First-principles data

[HSE06@PBE] B3 BeS(110), 5.2 Å film: calculated smallest direct gap = 3.653 eV
[HSE06@PBE] AlGa₂PAs₂(100) (Imm2, orthorhombic), 4.0 Å film: calculated smallest direct gap = 2.645 eV